Computed values

Within HSE06 on r²SCAN geometries, the recoil ejection of F from the surface of Si(100)-(2×1), with one OH and one H on each dimer, and every OH on the same side of the row, then modified (OH replaced by F: 3.4 per nm²) (kick along the outward normal to the F atom, which has 1 F-Si bond to the surface and is outermost, 1.18 nm² cell at 0 K) (remark: the same calculation in r2SCAN missed its lab check on differences between elements' cohesive energies) is found to have a frozen-geometry removal energy E_rem of neutral F of 5.70 eV.